First-principles data

Calculations on potassium hexafluorophosphate (R-3) with HSE yield a magnetic moment of 0.00 Bohr magnetons per atom.
With r²SCAN, we obtain for ZrCaSe₂ (P6₃/mmc) a magnetic moment of 0.00 Bohr magnetons per atom.
With r²SCAN+rVV10, we obtain for ScAgRbF₆ (I-4m2) (remark: the magnetic order is undecided) a magnetic moment of 0.11 Bohr magnetons per atom.
With GGA-PBE, we obtain for rocksalt manganese mononitride a magnetic moment of 0.00 Bohr magnetons per atom.
Calculations on Hg₂OI (P2/m) with r²SCAN+D4 yield a magnetic moment of 0.00 Bohr magnetons per atom.
With r²SCAN, we obtain for LiMg(SO4)F (P-1) a magnetic moment of 0.00 Bohr magnetons per atom.
With r²SCAN, we obtain for Li8ZrO6 (R-3) a magnetic moment of 0.00 Bohr magnetons per atom.
Calculations on SmRhBi (P-62m) with r²SCAN (remark: 4f moments left out) yield a magnetic moment of 0.00 Bohr magnetons per atom.
With r²SCAN+rVV10, we obtain for CsKSnI6 (I-4) a magnetic moment of 0.00 Bohr magnetons per atom.
Calculations on Mo₂CeSi₂C (P4/mmm) with r²SCAN yield a magnetic moment of 0.00 Bohr magnetons per atom.
With r²SCAN, we obtain for CsScSb2 (P-6m2) a magnetic moment of 0.00 Bohr magnetons per atom.
With r²SCAN, we obtain for Ni₂MgH₅ (Cmmm) a magnetic moment of 0.00 Bohr magnetons per atom.
With r²SCAN+rVV10, we obtain for CaMgSi (Pnma) a magnetic moment of 0.00 Bohr magnetons per atom.
Calculations on CaInI3 (Cmcm) with r²SCAN+rVV10 yield a magnetic moment of 0.00 Bohr magnetons per atom.
With r²SCAN+rVV10, we obtain for Cr₂Se₂BrCl (Pmm2) (remark: the magnetic order is undecided) a magnetic moment of 1.00 Bohr magnetons per atom.
With r²SCAN, we obtain for Pt₂YB (P6₂22) a magnetic moment of 0.00 Bohr magnetons per atom.
With GGA-PBE, we obtain for rubidium metasilicate (Cmcm) a magnetic moment of 0.00 Bohr magnetons per atom.
With r²SCAN, we obtain for Sn₄Ag₄La₃ (Immm) a magnetic moment of 0.00 Bohr magnetons per atom.
Calculations on TaCsSe₅ (Cmc2₁) with r²SCAN+rVV10 yield a magnetic moment of 0.00 Bohr magnetons per atom.
Calculations on HgNaKTe₂ (P3m1) with r²SCAN yield a magnetic moment of 0.00 Bohr magnetons per atom.
Calculations on P₂O₂F₄ (Cc) with r²SCAN+D4 yield a magnetic moment of 0.00 Bohr magnetons per atom.
Calculations on Li2CoSiO4 (P21) with r²SCAN+U yield a magnetic moment of 0.00 Bohr magnetons per atom.
With r²SCAN+rVV10, we obtain for ThLaTe₂Cl₃ (Cmcm) a magnetic moment of 0.00 Bohr magnetons per atom.
With r²SCAN, we obtain for protactinium tetrachloride (I4₁/amd) a magnetic moment of 0.00 Bohr magnetons per atom.